Task: estimate the CCSD(T) at the basis limit result for F3Si-CF2CF3 (C2F4 elimination).
Answer: reaction barrier 1.989 eV and reaction energy -0.219 eV

Task: estimate the r2SCAN (VASP) result for oxygen on Pt(111) at +2% strain, after 1000 L of O2 at 250 K.
Answer: ΔE_ads for the last O atoms to adsorb -1.37 eV and average E_ads of O -1.36 eV